Computed values

Formula  Space group  Functional  Computed band gap [eV]
IrTa  No. 63  HSE03  0.00